First-principles data

According to PET-OMAD-S (machine-learned potential), orthorhombic Sc3InAlN5 (Imm2) has a volume per atom of 10.9 Å3/atom.

At the DFT-LDA level, monoclinic PbSi2 (P2/m) shows a computed E_gap of 0.00 eV.